Simulation summary

crystal & space group & theory & remark & formation energy [eV/atom] \\
\hline
Au$_2$Nb$_3$Hf$_3$ & R32, No. 155 & r²SCAN+rVV10 & - & -0.28 \\
VYB$_4$ & P6/mmm, No. 191 & PET-OMAD-S (machine-learned potential) & - & -0.72 \\
W$_3$NbTa$_2$ & Cmmm, No. 65 & SOGGA11 & - & -0.06 \\
ZnSn$_2$PbS$_4$ & Cm, No. 8 & r²SCAN+SOC & - & -0.58 \\
ScKRbF$_5$ & Pmmm, No. 47 & PET-MAD-S 1.6 (machine-learned potential) & - & -3.67 \\
Pt5InGa & P4/mmm & TM & - & -0.36 \\
Cd$_4$Se$_3$Te & Cm, No. 8 & optB88-vdW & - & -0.54 \\
AlYSc$_2$N$_4$ & P4mm, No. 99 & RPA@r²SCAN & - & -1.68 \\
SnRhZrLi & F-43m, No. 216 & LDA & - & -0.83 \\
PtZnMgO$_4$ & Imma, No. 74 & r²SCAN+D3(BJ)-ATM & doubtful: it includes the strain energy of another functional's geometry & -1.66 \\
Pb3Zn2S2Se3 & R3m & HSE06 & - & -0.55 \\
HgSbOSe & C2, No. 5 & TM & - & -0.65 \\
SnHg$_2$SiSb$_4$ & I-4, No. 82 & r2SCAN & - & 0.06 \\
Hf$_2$GeS$_4$Se$_2$ & Cm, No. 8 & r²SCAN+D3(BJ) & - & -1.21 \\
Sn$_2$Al$_4$Ca$_3$ & P-62m, No. 189 & r2SCAN & - & -0.45 \\
SbAsTe$_3$ & Cm, No. 8 & rVV10 & - & -0.04 \\
SrCa2Tl2As4 & C2/m & HSE06 & - & -0.72 \\
GaLi$_2$O$_2$F & P-3m1, No. 164 & LDA & - & -2.56 \\
AlGa$_3$As$_3$P & R3m, No. 160 & PET-MAD-S 1.6 (machine-learned potential) & - & -0.50 \\
Sc$_3$LaN$_4$ & P-43m, No. 215 & PET-MAD-S 1.6+D3(BJ) (machine-learned potential) & - & -1.75 \\
ZnGeTeO$_6$ & P312, No. 149 & PBEsol & - & -1.35 \\
Lu$_3$TeS$_2$ & P-3m1, No. 164 & optB88-vdW & doubtful: it includes the strain energy of another functional's geometry & -1.80 \\
HgBa$_2$P$_2$ & I4/mmm, No. 139 & LAK & - & -0.91 \\
MoBiN$_3$ & Cmcm, No. 63 & SevenNet-l3i5 (machine-learned potential) & - & 0.17 \\
ZnAg$_2$GeS$_2$Te$_2$ & Fmm2, No. 42 & PBEsol+D3(BJ) & doubtful: it includes the strain energy of another functional's geometry & -0.15 \\
La3CuN & P4/mmm & TM & doubtful: it includes the strain energy of another functional's geometry & -0.60 \\
IrPbAgH$_6$ & P3m1, No. 156 & PET-OMat-S (machine-learned potential) & - & 0.07 \\
InPdTiMg & F-43m, No. 216 & rSCAN & - & -0.37 \\
GaRu$_2$W & P4/mmm, No. 123 & PET-OMat-S (machine-learned potential) & - & -0.17 \\
Al$_4$GaN$_2$Sb$_3$ & I-4m2, No. 119 & r²SCAN+SOC & - & -0.23 \\
WC-type ZrSe & P-6m2, No. 187 & r2SCAN & - & -1.56 \\
PbB$_2$GeO$_6$ & R-3, No. 148 & MACE-MPA-0 (machine-learned potential) & - & -2.10 \\